DFT results

Within r2SCAN, the (001) surface of CaV2O6 (Pnma) is found to have a ΔE_H* (functional used in this run) of -0.49 eV.